{"compound": "GeSi4C5", "space_group": "P3m1", "system": "-0.5% biaxial strain in the (0001) plane", "method": "DFT-PBEsol", "lattice parameter along the a axis [Å]": 3.093, "unit-cell edge length c [Å]": 12.74, "calculated density [g/cm^3]": 3.853, "mean nearest-neighbour (NN) spacing [Å]": 1.891, "smallest first-neighbour distance of carbon [Å]": 1.882, "longest C–neighbour distance in the first coordination sphere [Å]": 1.985}
{"compound": "BiRuLa2O6 (bismuth ruthenium lanthanum oxide)", "space_group": "R3", "method": "DFT-PBE", "remark": "doubtful: the cell's symmetry or starting geometry may have kept it from a lower structure", "lattice parameter along the a axis [Å]": 5.962, "unit-cell edge length c [Å]": 14.84, "calculated density [g/cm^3]": 7.457, "mean nearest-neighbour (NN) spacing [Å]": 2.174}